Calculated properties

We ran GGA-PBEsol on the CuAl2-type iron digermanide (101) surface (5.6 Å thin film) (remark: not the ground state) and found that its net spin moment is 0.44 μB per atom. We ran rev-vdW-DF2 on cubic HfCoSi (F-43m, #216) and found that its net spin moment is 0.28 μB per atom. Measurements on Fe3Ge (Pm-3m) find a saturation moment per atom of 1.65 μB (cubic). When L12 Fe3Ge is calculated with GGA-PBE, the net spin moment is 1.60 μB per atom. We ran GGA-PBE on the (110) face of cubic iron monoaluminide (FeAl) (Pm-3m, #221) (4.0 Å thin film) and found that its net spin moment is 1.09 μB per atom. When AlB2-type CrB2 (P6/mmm) is calculated with GGA-PBEsol, the net spin moment is 0.22 μB per atom. When a (001) slab of cobalt aluminide (CoAl) (around 12 Å in thickness, indices relative to the ordered structure's axes, outermost Al exchanged for Ag) is calculated with GGA-PBEsol, the net spin moment is 0.35 μB per atom. When the (101) surface of Fe2B (I4/mcm) (8.0 Å film) is calculated with DFT-LDA, the net spin moment is 1.34 μB per atom. When a sheet of α-TiCl3 (R-3) (2 layers) is calculated with PBE+D3(BJ), the net spin moment is 0.25 μB per atom. We ran PBE+D3(BJ) on trigonal VPt3Se8 (P-3m1, #164) and found that its net spin moment is 0.14 μB per atom. We ran GGA-PBE on orthorhombic Co4Cu (Immm, #71) and found that its net spin moment is 1.26 μB per atom. We ran GGA-PBEsol on a (0001) slab of cobalt (Co) (approximately 10 Å thick, with Cu on the outermost Co sites) and found that its net spin moment is 0.96 μB per atom. When a (11-20) slab of tantalum nitride (TaN) (approximately 7 Å thick, with V on the outermost Ta sites) is calculated with r2SCAN meta-GGA, the net spin moment is 0.37 μB per atom.